1. AlPaGeO6 (P-31c, no. 163): r2SCAN shifted to the HSE06 gap ordinary index n$_{o}$ at 589 nm (E ⊥ c) 2.01, index of refraction along c at a wavelength of 589 nm 2.03
2. trigonal GdFeTeO$_{6}$ (#163): r2SCAN+U shifted to the HSE06 gap ordinary index n$_{o}$ at 589 nm (E ⊥ c) 2.03, index of refraction along c at a wavelength of 589 nm 1.96
3. rhombohedral CmSb$_{5}$O$_{12}$ (#166): r2SCAN shifted to the HSE06 gap ordinary index n$_{o}$ at 589 nm (E ⊥ c) 2.05, index of refraction along c at a wavelength of 589 nm 2.04
4. V2Te9 (C2/c): r2SCAN+rVV10 shifted to the HSE06 gap principal refractive index at 589 nm (38° from a) 3.80, RI at 589 nm (41° from the c axis) 4.12, refractive index n along [010] at λ = 589 nm 3.96
5. monoclinic Rb$_{2}$UO$_{2}$I$_{4}$ (#12): r2SCAN shifted to the HSE06 gap + SOC principal refractive index at 589 nm (35° from a) 1.83, RI at 589 nm (43° from the c axis) 2.17, refractive index n along [010] at λ = 589 nm 2.25
6. monoclinic C$_{18}$H$_{16}$BrNO$_{4}$ (#4): r2SCAN+rVV10 shifted to the HSE06 gap RI at 589 nm (10° from the c axis) 1.70, refractive index n along [010] at λ = 589 nm 1.76, principal refractive index at 589 nm (axis close to the bc-plane normal) 1.86
7. TlSbF4 (P21/c): r2SCAN shifted to the HSE06 gap RI at 589 nm (28° from the c axis) 1.77, refractive index n along [010] at λ = 589 nm 1.82, principal refractive index at 589 nm (19° from a) 1.83
8. orthorhombic rubidium lithium neodymium sulfide (RbLiNd$_{2}$S$_{4}$) (#63): r2SCAN+rVV10 shifted to the HSE06 gap refractive index for 589 nm light polarised parallel to the a-axis 2.41, refractive index n along [010] at λ = 589 nm 2.34, index of refraction along c at a wavelength of 589 nm 2.37
9. monoclinic francium magnesium hydride (Fr$_{2}$Mg$_{3}$H$_{8}$) (#12): r2SCAN shifted to the HSE06 gap RI at 589 nm (5° from the c axis) 1.83, refractive index n along [010] at λ = 589 nm 1.86, principal refractive index at 589 nm (axis close to the bc-plane normal) 1.86
10. orthorhombic C$_{4}$H$_{6}$BF$_{4}$LiO$_{2}$ (#19): r2SCAN+rVV10 shifted to the HSE06 gap refractive index for 589 nm light polarised parallel to the a-axis 1.45, refractive index n along [010] at λ = 589 nm 1.52, index of refraction along c at a wavelength of 589 nm 1.43
11. tetragonal PuOF (#129): r2SCAN shifted to the HSE06 gap ordinary index n$_{o}$ at 589 nm (E ⊥ c) 2.01, index of refraction along c at a wavelength of 589 nm 1.93
12. monoclinic lithium protactinium titanium oxide (LiPaTiO$_{5}$) (#15): r2SCAN shifted to the HSE06 gap + SOC refractive index for 589 nm light polarised parallel to the a-axis 1.91, RI (λ = 589 nm, ⊥ ab plane) 2.00, refractive index n along [010] at λ = 589 nm 2.00
13. triclinic CdAl$_{2}$Te$_{2}$Se$_{2}$ (#1): r2SCAN+rVV10 shifted to the HSE06 gap principal refractive index at 589 nm (26° from a) 2.72, n(589 nm) at 51° from the b axis 2.74, n(589 nm) at 39° from the b axis 2.78
14. GdBN2 (R-3c): r2SCAN shifted to the HSE06 gap ordinary index n$_{o}$ at 589 nm (E ⊥ c) 2.52, index of refraction along c at a wavelength of 589 nm 2.42
15. triclinic C$_{10}$H$_{20}$N$_{2}$O$_{2}$ (#2): r2SCAN+rVV10 shifted to the HSE06 gap principal refractive index at 589 nm (47° from a) 1.52, RI at 589 nm (38° from the c axis) 1.62, n(589 nm) at 33° from the b axis 1.65
16. monoclinic C$_{18}$H$_{12}$F$_{2}$O$_{6}$ (#14): r2SCAN+rVV10 shifted to the HSE06 gap refractive index n along [010] at λ = 589 nm 1.60, principal refractive index at 589 nm (34° from a) 1.71, RI at 589 nm (25° from the c axis) 1.89